Calculated properties

* silicon dangling bond back-bonded to three oxygen atoms near the interface of SiO2 with Si0.75Ge0.25(001) coherently strained to Si, 3.6 Å into the amorphous SiO2 from interface 2, total charge 0, reaction: Si-H + H2S → Si-SH + H2: DFT-r2SCAN (remark: one path at one site in one model; the products have a lower arrangement; only H's modes are counted; not checked against measurements) zero-point vibrational energy (ZPVE) correction to the forward barrier height, with H -0.098 eV, zero-point energy contribution to the forward reaction barrier for deuterium -0.069 eV, zero-point contribution to the barrier of the back reaction with hydrogen -0.023 eV, zero-point contribution to the barrier of the back reaction with deuterium -0.016 eV, zero-point energy correction to the reaction energy, with hydrogen -0.075 eV, ΔE_ZPE (reaction, D) -0.053 eV
* a Ge dangling bond (backed by three O) near the interface of nitrided GeO2 on Ge(001), 5.1 Å into the amorphous GeO2 from interface 1, total charge 0, reaction: Ge• + HF → Ge-F + H: DFT-r2SCAN (remark: one path at one site in one model; the released atom ends up bonded, not free; only H's modes are counted; not checked against measurements) zero-point vibrational energy (ZPVE) correction to the forward barrier height, with H -0.188 eV, zero-point energy contribution to the forward reaction barrier for deuterium -0.133 eV, zero-point contribution to the barrier of the back reaction with hydrogen -0.084 eV, zero-point contribution to the barrier of the back reaction with deuterium -0.060 eV, zero-point energy correction to the reaction energy, with hydrogen -0.104 eV, ΔE_ZPE (reaction, D) -0.074 eV
* unsaturated bond on a C atom bonded to three Si atoms, close to the interface of Al2O3 on 4H-SiC(0001), 0.9 Å into the 4H-SiC from interface 2, the C face, (000-1), of 4H-SiC against Al2O3, total charge 0, reaction: C-H → bare C + H in a nearby bond: DFT-r2SCAN (remark: one path at one site in one model; may include a change elsewhere in the stack; only H's modes are counted; the same calculation in HSE06 missed its lab check) zero-point vibrational energy (ZPVE) correction to the forward barrier height, with H -0.142 eV, zero-point energy contribution to the forward reaction barrier for deuterium -0.100 eV, zero-point contribution to the barrier of the back reaction with hydrogen -0.138 eV, zero-point contribution to the barrier of the back reaction with deuterium -0.098 eV, zero-point energy correction to the reaction energy, with hydrogen -0.004 eV, ΔE_ZPE (reaction, D) -0.003 eV
* vacant oxygen site near the boundary between amorphous Al2O3 and the (-201) face of β-phase Ga2O3, 3.1 Å into the β-Ga2O3 from interface 2, total charge +1, reaction: H in the O vacancy → the vacancy + H on a nearby anion: DFT-r2SCAN (remark: one path at one site in one model; only H's modes are counted; not checked against measurements) zero-point vibrational energy (ZPVE) correction to the forward barrier height, with H -0.047 eV, zero-point energy contribution to the forward reaction barrier for deuterium -0.034 eV, zero-point contribution to the barrier of the back reaction with hydrogen -0.171 eV, zero-point contribution to the barrier of the back reaction with deuterium -0.121 eV, zero-point energy correction to the reaction energy, with hydrogen 0.123 eV, ΔE_ZPE (reaction, D) 0.087 eV
* near-interface Si dangling bond (back bonds: 2 Si, 1 O) in SiO2 on Si(001), 1.2 Å into the Si from interface 1, total charge 0, reaction: Si• + NH3 → Si-NH2 + H: DFT-r2SCAN (remark: one path at one site in one model; the bonds that change differ from those named; the released atom ends up bonded, not free; only one step of a longer route, starting from an intermediate; the products have a lower arrangement; only H's modes are counted; not checked against measurements) zero-point vibrational energy (ZPVE) correction to the forward barrier height, with H -0.239 eV, zero-point energy contribution to the forward reaction barrier for deuterium -0.169 eV, zero-point contribution to the barrier of the back reaction with hydrogen -0.070 eV, zero-point contribution to the barrier of the back reaction with deuterium -0.049 eV, zero-point energy correction to the reaction energy, with hydrogen -0.169 eV, ΔE_ZPE (reaction, D) -0.120 eV
* •C≡Si3 defect near the interface of SiO2 on polar-face 4H-SiC in model 3, 0.8 Å into the 4H-SiC from interface 2, the C face, (000-1), of 4H-SiC against SiO2, total charge +1, reaction: C-H + H in a bond of the channel → bare C + H2: DFT-r2SCAN (remark: one path at one site in one model; the bonds that change differ from those named; more than one step, with one saddle converged; a lower spin state wasn't relaxed; only H's modes are counted; the same calculation in HSE06 missed its lab check) zero-point vibrational energy (ZPVE) correction to the forward barrier height, with H -0.242 eV, zero-point energy contribution to the forward reaction barrier for deuterium -0.172 eV, zero-point contribution to the barrier of the back reaction with hydrogen -0.061 eV, zero-point contribution to the barrier of the back reaction with deuterium -0.043 eV, zero-point energy correction to the reaction energy, with hydrogen -0.182 eV, ΔE_ZPE (reaction, D) -0.129 eV